{"compound": "tetragonal Ni6TlAlN2", "space_group": "#123", "system": "neutral Al-site vacancy (V_Al), vs. pure elements, 40 atoms/cell", "method": "PET-OMat-S (machine-learned potential)", "E_form [eV]": 1.75}
{"compound": "MoReS2Se2", "space_group": "Cm", "system": "sheet, 1 layer", "method": "PBE+D3(BJ)", "DOS within ~0.2 eV of E_F [states/eV per atom]": 0.481}
{"compound": "CrBr2Cl", "system": "atomically thin sheet", "method": "HSE06 hybrid DFT", "IP [eV]": 7.62}
{"compound": "monoclinic ZrSnS2Se2", "space_group": "#8", "method": "PBE+D3(BJ)", "unit-cell parameter a [angstrom]": 13.30, "unit-cell parameter b [angstrom]": 3.700, "lattice parameter c [angstrom]": 6.534, "mass per unit volume [g/cm^3]": 5.034, "average nearest-neighbor distance ⟨d_NN⟩ [angstrom]": 2.603, "∠(a, c) of the conventional cell [degrees]": 117.5}
{"compound": "trigonal ZnGeN2", "space_group": "#156", "system": "(11-20)-oriented surface, slab thickness = 4.8 Å", "method": "DFT (PBE)", "IP [eV]": 5.63}
{"compound": "trigonal WN", "space_group": "#156", "system": "O atom occupying a N lattice site (O_N), (0001)-oriented, in-plane biaxial strain of +1.2%, 1 of 18 sites doped", "method": "LAK", "remark": "doubtful: it includes the strain energy of another functional's geometry", "substitutional energy [eV]": -0.87}
{"compound": "AuCu3Sn4", "space_group": "Cmce", "method": "PW91", "remark": "doubtful", "DOS within ~0.4 eV of E_F [states/eV per atom]": 0.304}
{"compound": "zinc-blende AlP", "space_group": "F-43m", "system": "Cd substituting for Al, 1 in 27", "method": "RPBE", "remark": "doubtful", "total magnetization of the cell [μB]": 0.009, "maximum site-projected spin moment [μB]": 0.001}
{"compound": "orthorhombic TaNb2N3", "space_group": "#38", "system": "(010)-oriented surface, slab thickness = 4.4 Å", "method": "rev-vdW-DF2", "DOS within ~0.2 eV of E_F [states/eV per atom]": 0.974}
{"compound": "SnHfS3", "space_group": "Pnma", "system": "(010) surface, 3.7 Å film", "method": "DFT-LDA", "remark": "doubtful: it includes the strain energy of another functional's geometry", "specific surface energy [J m⁻²]": 0.58}
{"compound": "MgMnGe", "space_group": "P4/nmm", "system": "(001) surface, 12.9 Å film", "method": "DFT (PBEsol)", "net magnetic moment μ [Bohr magnetons per atom]": 0.64}
{"compound": "monoclinic InGa2Al2As5", "space_group": "#8", "system": "(010)-oriented surface, slab thickness = 4.1 Å", "method": "PBE0@PBE", "theoretical bandgap energy [eV]": 3.09}
{"compound": "Ta2C", "space_group": "P-31m", "method": "DFT (PBE)", "compression modulus [GPa]": 269}
{"compound": "β-Si3N4", "space_group": "#176", "system": "C atom occupying a N lattice site (C_N) (site 1 of 2), 1 of 16 replaced", "measured": "undoped Si3N4 (amorphous): band gap 5.0 eV (approximate value)", "method": "DFT-LDA", "remark": "doubtful: the moment doesn't fit the electron count, so bands are partly filled on this k-mesh", "theoretical largest energy gap near the Fermi level [eV]": 2.869, "theoretical energy gap between occupied and unoccupied states [eV]": 0.000}
{"compound": "r-BN", "space_group": "R3m", "system": "sheet, 1 layer", "method": "DFT-LDA", "ΔH_f [eV per atom]": -1.52}
{"compound": "zinc blende GaP", "system": "(110)-oriented surface, slab thickness = 5.8 Å", "measured": "surface energy 0.94 J/m² ((110) face, fracture energy, fracture experiments)", "method": "DFT (PBEsol)", "specific surface energy [J m⁻²]": 0.93}